First-principles data

Q: What does transition-state theory on r2SCAN+rVV10 give for the reaction EtOH → C2H5O* + H* (by C-H scission; EtOH = ethanol) on clean (0001) surface of cobalt (0.84 nm² supercell, gas pressure 10 Pa) (remark: this method missed its lab check on sticking probabilities; assumes that the H is carried off)?
A: The log10 of the net rate per site in s⁻¹ at 150 °C, ignoring competing reactions is -0.7, the log10 of the net rate per site in s⁻¹ at 250 °C, ignoring competing reactions is -0.6, the log10 of the net rate per site in s⁻¹ at 350 °C, ignoring competing reactions is -0.5 and the log10 of the net rate per site in s⁻¹ at 450 °C, ignoring competing reactions is -0.4.

Q: What does transition-state theory on rev-vdW-DF2//r2SCAN+rVV10 give for the reaction Ru(EtCp)2 → C14H17Ru* + H* (by C-H scission, on the surface's metal atoms; Ru(EtCp)2 = bis(ethylcyclopentadienyl)ruthenium) at a full inhibitor layer of thiophene (bound by thiophene → C4H3S* + ½ H2; 3.9 per nm²), less one molecule per cell, on clean (100)-oriented TiN surface (1.78 nm² supercell, gas pressure 10 Pa) (remark: not checked against measurements; assumes that the H is carried off; from a constrained structure, not a true saddle; other bonds change too; with estimated vibrations)?
A: The log10 of the net rate per site in s⁻¹ at 150 °C, ignoring competing reactions is -4.9, the log10 of the net rate per site in s⁻¹ at 250 °C, ignoring competing reactions is -4.1 and the log10 of the net rate per site in s⁻¹ at 350 °C, ignoring competing reactions is -3.6.

Q: What does transition-state theory on rev-vdW-DF2//r2SCAN+rVV10 give for the reaction [C5H7O2]* + Ru(EtCp)2 → EtCp* + [C5H7O2]Ru(EtCp)* (Ru(EtCp)2 = bis(ethylcyclopentadienyl)ruthenium) at a full inhibitor layer of acetylacetone (enol) (bound by Hacac + OH* → C5H7O2* + H2O; 3.3 per nm²), less one molecule per cell, on amorphous HfO2 with 6.7 OH per nm² (1.19 nm² cell, gas at 10 Pa) (remark: not checked against measurements; crowded by its periodic images; from a constrained structure, not a true saddle; one patch of a glass that a learned potential made; the final products' energy is unknown; with estimated vibrations)?
A: The log10 of the net rate per site in s⁻¹ at 150 °C, ignoring competing reactions is -54.0, the log10 of the net rate per site in s⁻¹ at 250 °C, ignoring competing reactions is -44.1 and the log10 of the net rate per site in s⁻¹ at 350 °C, ignoring competing reactions is -37.3.

Q: What does transition-state theory on r2SCAN+rVV10 give for the reaction RuO4 → RuO4* (in which the surface's Si-N bond parts) at a full inhibitor layer of octylphosphonic acid (bound by OctPO3H2 + NH2* → PC8H18O3* + NH3; 4.3 per nm²), less one molecule per cell, on amorphous Si3N4 surface with 4.3 NH2 nm⁻² and 4.3 NH nm⁻² (1.16 nm² supercell, gas pressure 10 Pa) (remark: not checked against measurements; a structure isn't fully relaxed; from a constrained structure, not a true saddle; its edge-sharing tetrahedra may be unusually reactive; its electronic state is in doubt; one patch of a glass that a learned potential made; other bonds change too; the final products' energy is unknown; the reference layer relaxed to a lower form; the slab has a lower form; with estimated vibrations)?
A: The log10 of the net rate per site in s⁻¹ at 150 °C, ignoring competing reactions is -61.2, the log10 of the net rate per site in s⁻¹ at 250 °C, ignoring competing reactions is -49.4 and the log10 of the net rate per site in s⁻¹ at 350 °C, ignoring competing reactions is -41.3.

Task: estimate the transition-state theory on r2SCAN+rVV10 result for the reaction [C5H5N]H* + HfCl4 → [C5H5N]HfCl3* + HCl at a full inhibitor layer of pyridine (bound by pyridine + H* → C5H6N*; 1.4 per nm²) on amorphous TiO2 with 4.1 OH per nm² (1.46 nm² cell, gas at 10 Pa) (remark: not checked against measurements; a lower path may exist; an unconfirmed saddle; one patch of a glass that a learned potential made; the reference layer relaxed to a lower form; with estimated vibrations).
Answer: log10 of the net rate per site in s⁻¹ at 150 °C, ignoring competing reactions -5.6, log10 of the net rate per site in s⁻¹ at 250 °C, ignoring competing reactions -2.0 and log10 of the net rate per site in s⁻¹ at 350 °C, ignoring competing reactions -0.2

Task: estimate the transition-state theory on rev-vdW-DF2//r2SCAN+rVV10 result for the reaction [C6H6N]* + RuCp2 → C5H5* + [C6H6N]Ru(C5H5) (RuCp2 = bis(cyclopentadienyl)ruthenium) at a full inhibitor layer of aniline (bound by aniline → C6H6N* + ½ H2; 5.4 per nm²) on clean (111) surface of copper (1.48 nm² supercell, gas pressure 10 Pa) (remark: not checked against measurements; a higher saddle may lie on the way; a surface atom is drawn up, over an unknown barrier; an inhibitor lifts off the surface, over an unknown barrier; from a constrained structure, not a true saddle; includes a rearrangement of the surface; the products lie above the transition state; the top may be a constrained point on the way into the layer; with estimated vibrations).
Answer: log10 of the net rate per site in s⁻¹ at 150 °C, ignoring competing reactions -35.2, log10 of the net rate per site in s⁻¹ at 250 °C, ignoring competing reactions -28.4 and log10 of the net rate per site in s⁻¹ at 350 °C, ignoring competing reactions -23.8

Task: estimate the transition-state theory on ωB97M-V//r2SCAN+rVV10 result for the reaction O-H* + BuCCH → O-(BuCCH·H)* (BuCCH = 1-hexyne) on amorphous Al2O3 with 7.2 OH/nm² (1.11 nm² supercell, gas pressure 10 Pa) (remark: r2SCAN+rVV10 missed its lab check on sticking probabilities; includes a surface proton's move; one patch of a glass that a learned potential made; other bonds change too; the product can fall back, so it assumes a further step that takes 1 s; the slab has a lower form).
Answer: log10 of the net rate per site in s⁻¹ at 150 °C, ignoring competing reactions -11.4, log10 of the net rate per site in s⁻¹ at 250 °C, ignoring competing reactions -9.7, log10 of the net rate per site in s⁻¹ at 350 °C, ignoring competing reactions -10.0 and log10 of the net rate per site in s⁻¹ at 450 °C, ignoring competing reactions -10.7

Q: What does transition-state theory on r2SCAN+rVV10 give for the reaction O-H* + Hf(NMe2)4 → O-Hf(NMe2)3* + HNMe2 (Hf(NMe2)4 = tetrakis(dimethylamido)hafnium) at a full inhibitor layer of (dimethylamino)trimethylsilane (bound by SiMe3(NMe2) + H* → SiC3H9* + C2H7N; 2.7 per nm²), less one molecule per cell, on amorphous WO3 with 4.1 OH per nm² (a model of tungsten's native oxide) (1.46 nm² cell, gas at 10 Pa) (remark: not checked against measurements; from a constrained structure, not a true saddle; may be too low, as electrons probably enter the slab's coarsely sampled conduction band; one patch of a glass that a learned potential made; the top may be a constrained point on the way into the layer; with estimated vibrations)?
A: The log10 of the net rate per site in s⁻¹ at 150 °C, ignoring competing reactions is -14.1, the log10 of the net rate per site in s⁻¹ at 250 °C, ignoring competing reactions is -12.5 and the log10 of the net rate per site in s⁻¹ at 350 °C, ignoring competing reactions is -11.4.

Q: What does transition-state theory on HSE06-D3(BJ)//r2SCAN+rVV10 give for the reaction O-H* + HfCl4 → O-HfCl3* + HCl at a full inhibitor layer of 1,3-dimethylimidazol-2-ylidene (bound by IMe + H* → C5H9N2*; 0.7 per nm²) on amorphous SiO2 with 4.1 OH/nm² (1.45 nm² supercell, gas pressure 10 Pa) (remark: not checked against measurements; one patch of a glass that a learned potential made; the slab has a lower form; with estimated vibrations)?
A: The log10 of the net rate per site in s⁻¹ at 150 °C, ignoring competing reactions is 2.9, the log10 of the net rate per site in s⁻¹ at 250 °C, ignoring competing reactions is 4.0 and the log10 of the net rate per site in s⁻¹ at 350 °C, ignoring competing reactions is 4.1.

Q: What does transition-state theory on optB88-vdW//r2SCAN+rVV10 give for the reaction Hf(NMe2)4 → C8H23HfN4* + H* (by C-H scission; Hf(NMe2)4 = tetrakis(dimethylamido)hafnium) at a full inhibitor layer of hexamethyldisilazane (bound by SiMe3(NHSiMe3) → Si2C6H18N* + ½ H2; 2.0 per nm²), less one molecule per cell, on clean (110) surface of tungsten (1.48 nm² supercell, gas pressure 10 Pa) (remark: not checked against measurements; assumes that the H is carried off; other bonds change too; with estimated vibrations)?
A: The log10 of the net rate per site in s⁻¹ at 150 °C, ignoring competing reactions is 4.1, the log10 of the net rate per site in s⁻¹ at 250 °C, ignoring competing reactions is 2.9 and the log10 of the net rate per site in s⁻¹ at 350 °C, ignoring competing reactions is 1.4.

Task: estimate the transition-state theory on optB88-vdW//r2SCAN+rVV10 result for the reaction MoO2Cl2 → MoO2Cl* + Cl* at a full inhibitor layer of CF3COOH (bound by CF3COOH → C2OF3* + O* + ½ H2; 3.9 per nm²) on clean (110) surface of molybdenum (1.54 nm² supercell, gas pressure 10 Pa) (remark: not checked against measurements; the product can fall back, so it assumes a further step that takes 1 s; with estimated vibrations).
Answer: log10 of the net rate per site in s⁻¹ at 250 °C, ignoring competing reactions -10.3, log10 of the net rate per site in s⁻¹ at 400 °C, ignoring competing reactions -10.7 and log10 of the net rate per site in s⁻¹ at 550 °C, ignoring competing reactions -11.3

Q: What does transition-state theory on rev-vdW-DF2//r2SCAN+rVV10 give for the reaction Zr(NMe2)4 → C8H23N4Zr* + H* (by C-H scission; Zr(NMe2)4 = tetrakis(dimethylamido)zirconium) on bare Ru(0001) (1.01 nm² cell, gas at 10 Pa) (remark: this method missed its lab check on sticking probabilities; crowded by its periodic images)?
A: The log10 of the net rate per site in s⁻¹ at 150 °C, ignoring competing reactions is 4.2, the log10 of the net rate per site in s⁻¹ at 250 °C, ignoring competing reactions is 4.1, the log10 of the net rate per site in s⁻¹ at 350 °C, ignoring competing reactions is 4.1 and the log10 of the net rate per site in s⁻¹ at 450 °C, ignoring competing reactions is 4.1.

Task: estimate the transition-state theory on optB88-vdW//r2SCAN+rVV10 result for the reaction Si-H* + AsH3 → Si-AsH2* + H2 on Si(110), with one H on each top Si atom (1.25 nm² cell, gas at 10 Pa) (remark: r2SCAN+rVV10 missed its lab check on sticking probabilities).
Answer: log10 of the net rate per site in s⁻¹ at 150 °C, ignoring competing reactions -19.4, log10 of the net rate per site in s⁻¹ at 250 °C, ignoring competing reactions -15.4, log10 of the net rate per site in s⁻¹ at 350 °C, ignoring competing reactions -12.6 and log10 of the net rate per site in s⁻¹ at 450 °C, ignoring competing reactions -10.5

Task: estimate the transition-state theory on optB88-vdW//r2SCAN+rVV10 result for the reaction [C5H7O2]* + MoCl5 → Cl* + [C5H7O2]MoCl4* at a full inhibitor layer of acetylacetone (enol) (bound by Hacac + OH* → C5H7O2* + H2O; 3.1 per nm²), less one molecule per cell, on amorphous Ta2O5 with 4.7 OH/nm² (1.27 nm² supercell, gas pressure 10 Pa) (remark: not checked against measurements; in the adsorbed product the ligand only bridges to the surface; one patch of a glass that a learned potential made; the product can fall back, so it assumes a further step that takes 1 s; the slab has a lower form; with estimated vibrations).
Answer: log10 of the net rate per site in s⁻¹ at 250 °C, ignoring competing reactions -5.6, log10 of the net rate per site in s⁻¹ at 400 °C, ignoring competing reactions -6.1 and log10 of the net rate per site in s⁻¹ at 550 °C, ignoring competing reactions -7.3

Task: estimate the transition-state theory on rev-vdW-DF2//r2SCAN+rVV10 result for the reaction Ge2H6 → GeH2(GeH3)* + H* on clean germanium (100) surface with p(2×2) ordering of buckled dimers (1.28 nm² supercell, gas pressure 10 Pa) (remark: this method missed its lab check on sticking probabilities; a lower path may exist; the product can fall back, so it assumes a further step that takes 1 s; with estimated vibrations).
Answer: log10 of the net rate per site in s⁻¹ at 150 °C, ignoring competing reactions 1.6, log10 of the net rate per site in s⁻¹ at 250 °C, ignoring competing reactions 1.0, log10 of the net rate per site in s⁻¹ at 350 °C, ignoring competing reactions -0.9 and log10 of the net rate per site in s⁻¹ at 450 °C, ignoring competing reactions -2.3

Task: estimate the transition-state theory on HSE06-D3(BJ)//r2SCAN+rVV10 result for the reaction [C6H6N]* + MoCl5 → Cl* + [C6H6N]MoCl4 at a full inhibitor layer of aniline (bound by aniline + OH* → C6H6N* + H2O; 4.2 per nm²), less one molecule per cell, on Cu2O(100) with bridging OH at an areal density of 5.6/nm², standing in for copper's native oxide (1.43 nm² supercell, gas pressure 10 Pa) (remark: not checked against measurements; a structure isn't fully relaxed; from a constrained structure, not a true saddle; its electronic state is in doubt; the adsorbed precursor is ionized, so this holds only at about one per cell; with estimated vibrations).
Answer: log10 of the net rate per site in s⁻¹ at 250 °C, ignoring competing reactions -5.9, log10 of the net rate per site in s⁻¹ at 400 °C, ignoring competing reactions -1.9 and log10 of the net rate per site in s⁻¹ at 550 °C, ignoring competing reactions -0.5